Calculated properties

Task: estimate the r2SCAN+rVV10 result for defect stannite cadmium indium telluride.
Answer: occupation n_4d per Cd atom 10, barycentre of the filled part of the Cd 4d band referenced to the valence band edge Ev -8.37 eV, occupation n_5s per In atom 1.1, barycentre of the filled part of the In 5s band referenced to the valence band edge Ev -5.94 eV, occupation n_5p per In atom 1.7 and occupation n_5s per Te atom 1.8

Q: What does DFT-r2SCAN give for monoclinic Sr2InSbO6 (space group C2/m)?
A: The occupation n_5s per In atom is 0.5, the barycentre of the filled part of the In 5s band referenced to the valence band edge Ev is -5.36 eV, the occupation n_5p per In atom is 0.7, the barycentre of the filled part of the In 5p band referenced to the valence band edge Ev is -3.23 eV, the occupation n_5s per Sb atom is 0.7 and the barycentre of the filled part of the Sb 5s band referenced to the valence band edge Ev is -7.54 eV.

Q: What does DFT-r2SCAN give for RbNdP4O12 (space group P21/c)?
A: The occupation n_4p per Rb atom is 6.0, the barycentre of the filled part of the Rb 4p band referenced to the valence band edge Ev is -8.07 eV, the occupation n_5d per Nd atom is 1.1, the barycentre of the filled part of the Nd 5d band referenced to the valence band edge Ev is -3.31 eV, the occupation n_3p per P atom is 1.1 and the barycentre of the filled part of the P 3p band referenced to the valence band edge Ev is -5.34 eV.

Q: What does DFT-r2SCAN give for orthorhombic Mo-Cu-Ga compound Mo2CuGa5 (space group Cmmm)?
A: The occupation n_4d per Mo atom is 5.6, the centre of gravity of the occupied Mo 4d states with respect to the Fermi energy is -2.34 eV, the occupation n_3d per Cu atom is 9.7, the centre of gravity of the occupied Cu 3d states with respect to the Fermi energy is -2.93 eV, the occupation n_4s per Ga atom is 1.0 and the centre of gravity of the occupied Ga 4s states with respect to the Fermi energy is -7.20 eV.

Task: estimate the DFT-r2SCAN result for tetragonal tungsten aluminum silicide WAlSi (space group I4mm).
Answer: occupation n_5d per W atom 5.3, centre of gravity of the occupied W 5d states with respect to the Fermi energy -2.29 eV, occupation n_3p per Al atom 2.1, centre of gravity of the occupied Al 3p states with respect to the Fermi energy -4.05 eV, occupation n_3p per Si atom 2.8 and centre of gravity of the occupied Si 3p states with respect to the Fermi energy -3.79 eV

Q: What does DFT-r2SCAN give for triclinic silver zinc gallium sulfide AgZn3GaS5 (space group P1)?
A: The occupation n_4p per Ga atom is 1.7, the occupation n_3p per S atom is 5.0 and the barycentre of the filled part of the S 3p band referenced to the valence band edge Ev is -2.89 eV.

Task: estimate the r2SCAN+rVV10 result for orthorhombic calcium yttrium selenide Ca3YSe4 (space group Cmmm).
Answer: occupation n_4d per Y atom 2.1, occupation n_4p per Se atom 5.2 and centre of gravity of the occupied Se 4p states with respect to the Fermi energy -4.60 eV

Q: What does DFT-r2SCAN give for hexagonal rhodium aluminum silicide RhAl6Si2 (space group P-62m)?
A: The occupation n_4d per Rh atom is 8.5, the centre of gravity of the occupied Rh 4d states with respect to the Fermi energy is -3.78 eV, the occupation n_3p per Al atom is 1.9, the centre of gravity of the occupied Al 3p states with respect to the Fermi energy is -4.86 eV, the occupation n_3p per Si atom is 3.1 and the centre of gravity of the occupied Si 3p states with respect to the Fermi energy is -3.90 eV.

Q: What does DFT-r2SCAN give for La4Pd12Au (space group Im-3m)?
A: The occupation n_5d per Au atom is 9.6 and the centre of gravity of the occupied Au 5d states with respect to the Fermi energy is -4.56 eV.

Task: estimate the DFT-r2SCAN result for rhombohedral scandium magnesium carbide Sc2Mg2C (space group R-3m).
Answer: occupation n_3d per Sc atom 1.8, centre of gravity of the occupied Sc 3d states with respect to the Fermi energy -2.00 eV, occupation n_2p per C atom 3.5 and centre of gravity of the occupied C 2p states with respect to the Fermi energy -2.39 eV

Task: estimate the DFT-r2SCAN result for hexagonal calcium magnesium germanide Ca2Mg6Ge3 (space group P-62m).
Answer: occupation n_4s per Ge atom 1.8, centre of gravity of the occupied Ge 4s states with respect to the Fermi energy -8.41 eV, occupation n_4p per Ge atom 4.4 and centre of gravity of the occupied Ge 4p states with respect to the Fermi energy -2.18 eV

Task: estimate the DFT-r2SCAN result for orthorhombic Mg-Pt-Cu compound Mg2Pt3Cu (space group Cmmm).
Answer: occupation n_5d per Pt atom 9.3, centre of gravity of the occupied Pt 5d states with respect to the Fermi energy -3.09 eV, occupation n_3d per Cu atom 9.8 and centre of gravity of the occupied Cu 3d states with respect to the Fermi energy -2.42 eV